| formula | symmetry | case | functional | result |
|---|---|---|---|---|
| La2AlLuO6 | P3m1 | - | DFT-PBE | electron effective mass 0.57 electron masses |
| Ba$_{2}$ZrPbO$_{6}$ | No. 123 | at 2.5 GPa | DFT-HSE06 | calculated band gap 1.75 eV |
| ZrSiO4 | I-4m2 | on the lattice of ZrTiO4 | DFT-PBE | mean distance to the nearest neighbour 1.912 Å; mean distance from the Si site to its 6 nearest neighbours 1.926 Å |
| AuP | - | isolated sheet | DFT-r2SCAN | work function 4.76 eV |